Calculated properties

AsAuLa [P3m1], (11-20) facet, film thickness 11.0 Å; PBEsol; specific surface energy: 0.97 J/m2
Al5CuRu4 [P4/m], (101) facet, film thickness 11.0 Å; SevenNet-0 (machine-learned potential); specific surface energy: 2.25 J/m2
Co4Cu [R-3m], (10-11) surface, 8.5 Å film; MS-B86bl (remark: doubtful: it includes the strain energy of another functional's geometry); specific surface energy: 2.38 J/m2
ytterbium dodecaboride [Fm-3m], (001) facet, film thickness 11.2 Å; r2SCAN+SOC (remark: doubtful: it includes the strain energy of another functional's geometry); specific surface energy: 3.86 J/m2
O2ScSn [R-3m], (11-20) facet, film thickness 4.8 Å; MS1 (remark: doubtful: it includes the strain energy of another functional's geometry); specific surface energy: 1.29 J/m2
LiPSr [P-6m2], (11-20) facet, film thickness 10.6 Å; r2SCAN+D4+SOC; specific surface energy: 1.01 J/m2
Y6Al2C [Fm-3m], (111) surface, 22.1 Å film; PET-OMat-S (machine-learned potential); specific surface energy: 0.85 J/m2
MnFe2Ni3 [P4/nmm], (100) surface, 10.4 Å film; r²SCAN; specific surface energy: 2.24 J/m2
TiPtGa [P63/mmc], (11-20) surface, 8.7 Å film; PBEsol; specific surface energy: 1.98 J/m2
Hf3Ru2Ir [P4/mmm], (110) surface, 9.2 Å film; r²SCAN; specific surface energy: 2.08 J/m2
Hf3Cu [P4/mmm], (110) surface, 6.6 Å film; r²SCAN; specific surface energy: 1.93 J/m2
Ti4W [P21/m], (001) facet, film thickness 20.7 Å; r2SCAN+SOC (remark: doubtful: it includes the strain energy of another functional's geometry); specific surface energy: 2.07 J/m2
TiHfCN [P4/mmm], (110) surface, 4.4 Å film; BLYP (remark: doubtful: it includes the strain energy of another functional's geometry); specific surface energy: 1.23 J/m2
Mo4NbTa2W2 [C2/m], (100) facet, film thickness 6.4 Å; r²SCAN; specific surface energy: 3.48 J/m2
AsNaS2 [C2/c], (001) facet, film thickness 8.2 Å; PBEsol; specific surface energy: 0.20 J/m2
CuNiZr4 [I422], (100) facet, film thickness 13.1 Å; r²SCAN; specific surface energy: 1.90 J/m2
As4Fe [C2/m], (110) facet, film thickness 10.5 Å; r²SCAN; specific surface energy: 1.37 J/m2
La2Rh [R-3m], (11-20) surface, 10.6 Å film; r²SCAN; specific surface energy: 0.91 J/m2
Sc4Au2CuGa [R-3m], (11-20) surface, 4.7 Å film; HSE12s (remark: doubtful: it includes the strain energy of another functional's geometry); specific surface energy: 1.27 J/m2
elemental iron [Fm-3m], (111) facet, film thickness 7.9 Å; PBEsol (remark: doubtful); specific surface energy: 2.92 J/m2 [expt.: Fe (Im-3m): mean surface energy 1.95 J/m²]
elemental rubidium [I4/mmm], (001) facet, film thickness 5.3 Å; r²SCAN; specific surface energy: 0.10 J/m2
AgCoCu4 [P4mm], (110) facet, film thickness 3.7 Å; PBEsol; specific surface energy: 1.68 J/m2
Co3Ni2Ag [P-6m2], (11-20) surface, 7.6 Å film; r²SCAN; specific surface energy: 1.80 J/m2
Ti2TaNbC3 [R3m], (11-20) surface, 6.2 Å film; PET-OMat-S (machine-learned potential); specific surface energy: 2.92 J/m2